Computed values

| Crystal | Symmetry | System | Functional | Remark | Result | lab value |
|---|---|---|---|---|---|---|
| In2ZnRh4Fe | P4/mmm, #123 | - | rVV10 | - | density of electronic states g(E) within roughly 0.2 eV on either side of the Fermi level 0.309 states/eV per atom; spin polarization near the Fermi level -39.12 %; G_Hill 63.18 GPa; aggregate Young's modulus Y (VRH) 167.9 GPa; elastic stiffness constant C11 259.5 GPa; elastic stiffness constant C12 96.79 GPa | - |
| TiCoPtAl | I-4m2 | - | DFT-HSE06 | - | lowest zone-centre optic mode frequency (negative when imaginary) 134.6 cm^-1 | - |
| Pb4SSeTe2 | P4mm, #99 | - | PET-OMAD-S (machine-learned potential) | - | ΔE relative to the P4/mmm configuration -19.65 meV atom⁻¹ | - |
| Pt7Mn | Cmmm, #65 | - | DFT-PBEsol | doubtful | element-resolved orbital moment for the most magnetic element 0.045 Bohr magnetons | - |
| TiSe | Pnma | +1.6% uniaxial strain along [001] | DFT-PBEsol | - | density of electronic states g(E) within roughly 0.2 eV on either side of the Fermi level 0.555 states/eV per atom; strain energy per atom 1.464 meV atom⁻¹; uniaxial normal stress (compression negative) 1.766 GPa | - |
| AlLaSi2 | P-3m1, #164 | - | WC | doubtful: it includes the strain energy of another functional's geometry | ΔHf -0.54 eV atom⁻¹ | - |
| Hf4CO | Cmmm, #65 | - | DFT (LDA) | - | density of electronic states g(E) within roughly 0.2 eV on either side of the Fermi level 0.463 states/eV per atom | - |
| Ta4SrO11 | P6322, #182 | uniaxial ε_[1-100] = +2%, ε⊥ = 0 | DFT-PBEsol | doubtful | orientationally averaged effective hole mass (harmonic average) 1.367 m_e | - |
| ordered MgSe0.5S0.5 | Pmc21, #26 | - | DFT-PBEsol | - | lowest photon energy hν with α ≥ 10 μm⁻¹ 4.212 eV; spectral reflectance at 589 nm 16.18 %; refractive index at a wavelength of 589 nm 2.345; imaginary part of the refractive index at 589 nm 0.000; refractive index at a wavelength of 193 nm 2.135; imaginary part of the refractive index at 193 nm 1.629 | - |
| Al2Hg4Y3 | C2/m, #12 | - | DFT-PBEsol | - | ΔHf -0.57 eV atom⁻¹ | - |
| V2CdO6 | Amm2, #38 | at the lattice parameters of ZnV2O6 | PBEsol+SOC | - | computed Eg (direct) 1.667 eV | - |
| Si | P42/mnm | - | LC-ωPBE | - | computed band-gap energy 6.28 eV | Si (phase not stated): band gap = 1.1 eV (indirect, bulk) |
| SnZn5S5Se | Pm, #6 | - | DFT-PBEsol | - | V/N 21.3 A^3/atom | - |
| IrPtBaGe2 | I-4m2, #119 | - | DFT-HSE06 | doubtful: it includes the strain energy of another functional's geometry | ΔHf -0.75 eV atom⁻¹ | - |
| Mo3NbSe7Te | P3m1, #156 | under biaxial strain of +1% in the (0001) plane | PBEsol+DMFT | - | highest long-lived on-site d-electron moment in the paramagnetic (PM) phase 0.241 Bohr magnetons; largest instantaneous d-shell magnetic moment 1.773 Bohr magnetons; quasiparticle mass enhancement 1.155 | - |
| PtLa2As2 | P63/mmc, #194 | under biaxial strain of -3% in the (0001) plane | DFT-r2SCAN | - | density of electronic states g(E) within roughly 0.2 eV on either side of the Fermi level 0.293 states/eV per atom; strain energy per atom 27.37 meV atom⁻¹; mean in-plane stress (negative in compression) -5.482 GPa | - |
| C3H3N7O3 | P-1, #2 | - | rVV10 | - | ΔHf 0.02 eV atom⁻¹ | - |
| SeTe | C2/m, #12 | - | rev-vdW-DF2 | - | V/N 30.0 A^3/atom | - |
| C7H5IO2 | P21, #4 | at 1.5 gigapascals | r²SCAN+D3(BJ) | - | unit-cell parameter a 3.849 angstrom; b 5.766 angstrom; lattice parameter c 14.46 angstrom; ρ 2.566 g/cc; average distance from each atom to its closest neighbor 1.199 angstrom; shortest bond length from H to its first coordination sphere 1.007 angstrom | - |
| Rb2GeH5F | I4mm, #107 | - | DFT-HSE06 | - | computed band-gap energy 2.80 eV | - |
| 2H-AlCuO2 | - | uniaxially strained by +0.8% along [11-20] | vdW-DF-C09 | - | strain energy per atom 0.564 meV atom⁻¹; uniaxial normal stress (compression negative) 2.183 GPa | - |
| SnIn2As | P63/mmc, #194 | - | DFT-r2SCAN | - | ΔHf -0.04 eV atom⁻¹ | - |
| Ti2PSn | P63/mmc, #194 | - | vdW-DF2 | - | lowest zone-centre optic mode frequency (negative when imaginary) 68.14 cm^-1 | - |
| Cu2SiSe3 | Cm, #8 | Cm ordered phase | v2-sregTM | - | density of electronic states g(E) within roughly 0.4 eV on either side of the Fermi level 0.275 states/eV per atom | - |
| NiRh2Lu | P4/mmm, #123 | at the lattice parameters of LuPt2Ni | DFT-r2SCAN | - | total magnetic moment per atom 0.33 μB per atom | - |
| Ga2Al6Mn | P-62m, #189 | - | DFT (LDA) | - | lowest zone-centre optic mode frequency (negative when imaginary) 83.27 cm^-1 | - |
| AlCu3Y2 | R-3m, #166 | - | PET-OMat-S (machine-learned potential) | - | ΔHf -0.31 eV atom⁻¹ | - |
| VTiZrN3 | P3m1, #156 | +2.4% biaxial (0001) strain at constant perpendicular cell length | DFT-r2SCAN | - | computed band-gap energy 0.00 eV | - |
| AlInO3 | R3c, #161 | under biaxial strain of -2% in the (10-10) plane | DFT-PBEsol | - | V/N 9.9 A^3/atom | - |
| Al2Ga3P2Sb3 | I-4m2, #119 | - | DFT-r2SCAN | - | lowest zone-centre optic mode frequency (negative when imaginary) 54.29 cm^-1 | - |
| ZnSrF4 | Cmcm, #63 | - | SOGGA | doubtful | orientationally averaged effective hole mass (harmonic average) 2.495 m_e | - |
| LaIn2NaP2 | P-3m1, #164 | - | DFT-PBEsol | - | ΔHf -0.35 eV atom⁻¹ | - |